## graphite (C) [P63/mmc]
LDA (VWN) results
calculated band gap: 0.00 eV
measured: band gap 0.0 eV (graphite, 0 K)